{"formula": "rock-salt cesium bromide", "sg": "Fm-3m, cubic", "xc": "LDA", "electron effective mass m* [m_0]": 0.36}
{"formula": "magnesium germanium nitride", "sg": "P3m1, trigonal", "xc": "GGA-PBE", "volume [Å³/atom]": 12.3}
{"formula": "Sn4SeTe3", "sg": "P4/mmm", "xc": "GGA-PBE", "G_VRH [GPa]": 28.09, "Young's modulus (Voigt–Reuss–Hill average) [GPa]": 69.09, "elastic modulus C11 [GPa]": 77.92, "elastic modulus C12 [GPa]": 42.95, "elastic modulus C13 [GPa]": 5.94, "elastic modulus C33 [GPa]": 117.9}
{"formula": "Eu4Fe3C6", "sg": "R-3m, rhombohedral", "xc": "PBE+U", "largest local spin magnetic moment μ_spin [Bohr magnetons]": 6.870}
{"formula": "CoFe", "sg": "Imma, orthorhombic", "xc": "GGA-PBEsol", "density [g/cc]": 8.943, "average nearest-neighbour interatomic distance [Å]": 2.461, "unit cell dimension a [Å]": 4.922, "b [Å]": 7.039, "c-axis length [Å]": 4.921, "observed": "CoFe (wairauite, Pm-3m): density 8.23 g/cm³ (calculated from X-ray cell)"}
{"formula": "MnIn2O4", "sg": "Fd-3m, cubic", "xc": "r²SCAN", "largest local spin magnetic moment μ_spin [Bohr magnetons]": 4.480}
{"formula": "HfZrSi2", "sg": "P21/m", "case": "+1% biaxial strain in the (001) plane", "xc": "WC", "electronic DOS in a window of about ±0.2 eV centered on the Fermi energy [states/eV per atom]": 0.236, "E_strain [meV/atom]": 3.048, "mean in-plane stress (negative in compression) [GPa]": 2.810}
{"formula": "TaNb2CN2", "sg": "Immm, orthorhombic", "xc": "PET-OMAD-S (machine-learned potential)", "G_VRH [GPa]": 152.7, "Young's modulus (Voigt–Reuss–Hill average) [GPa]": 390.0}